DFT results

## Hf2CoNi6, (001) film, about 12 Å thick (on the ordered crystal's own axes)
DFT-PBEsol results
magnetization M: 0.15 μ_B/atom

## Ge in P42/mnm, (101) face, slab thickness 9.7 Å, H-passivated
r²SCAN+D3(BJ) results
remark: doubtful: it includes the strain energy of another functional's geometry
surface formation energy with respect to the bulk and H2 molecules: 0.351 J/m2

## Au8 Cu1 in I4/mmm, neutral Cu-on-Au antisite (next to 10 Au and 2 Cu), 27-atom supercell
WC results
average DOS within approximately ±0.4 eV of the Fermi level: 0.282 states/eV per atom

## Co1 Pt1 Zn2 in Fm-3m, Cu on the Zn site, 1 out of 16
DFT-HSE06 results
remark: doubtful
DOS spin polarization near EF: -12.70 %
net spin magnetisation per cell: 13.62 μB
maximum local spin moment: 1.865 μB